DFT results

With DFT-r2SCAN, we obtain for tetragonal lithium indium oxide a D_calc of 5.86 g/cm3, a formation energy with respect to competing phases of -44 meV per atom and a cohesive energy per atom of 4.36 eV atom⁻¹.
With DFT-r2SCAN, we obtain for Ir3RhS6 (Pc) a D_calc of 9.17 g/cm3, a formation energy with respect to competing phases of -2 meV per atom and a cohesive energy per atom of 4.99 eV atom⁻¹.
Calculations on GdPa2Sb3 (P6_3/mmc) with DFT-PBE yield a D_calc of 9.00 g/cm3, a formation energy with respect to competing phases of 109 meV per atom, a cohesive energy per atom of 4.91 eV atom⁻¹ and a Fermi-level density of states of 2.13 per eV per atom.
Calculations on B4MoTi2 (Pmm2) with DFT-r2SCAN yield a D_calc of 5.86 g/cm3, a formation energy with respect to competing phases of 10 meV per atom, a cohesive energy per atom of 6.64 eV atom⁻¹ and a Fermi-level density of states of 0.14 per eV per atom.
With optB86b-vdW, we obtain for BaBi2Sb (P4/mmm) a D_calc of 8.70 g/cm3, a formation energy with respect to competing phases of 38 meV per atom and a Fermi-level density of states of 0.51 per eV per atom.
Calculations on B2Ce3N3Ni2 (I4/mmm) with DFT-r2SCAN yield a D_calc of 7.71 g/cm3, a formation energy with respect to competing phases of -6 meV per atom, a cohesive energy per atom of 6.03 eV atom⁻¹ and a Fermi-level density of states of 0.60 per eV per atom.
With DFT-r2SCAN, we obtain for Cu2HgO4Pd (C2) a D_calc of 8.22 g/cm3 and a cohesive energy per atom of 3.53 eV atom⁻¹.
With DFT-PBE, we obtain for B2CNbNi2 (I4/mmm) a D_calc of 6.87 g/cm3, a formation energy with respect to competing phases of 305 meV per atom, a cohesive energy per atom of 6.30 eV atom⁻¹ and a Fermi-level density of states of 0.98 per eV per atom.